PET-OMat-S (machine-learned potential) run on Y2NiGe6 (space group Amm2) finished: volume = 19.5 Å³ per atom